DFT results

Compound & Space group & Theory & MLIP-relaxed volume (no DFT relaxation) [Å^3/atom] & ΔEf with both energy and relaxation from an ML potential instead of DFT [eV/atom] & MLP-predicted formation energy with respect to competing phases for a structure relaxed by the MLP only, without DFT [meV/atom] \\
\hline
tetragonal ZrSnH & P4/nmm & a learned potential, on a structure that the potential relaxed and DFT didn't & 15.34 & -0.484 & 81 \\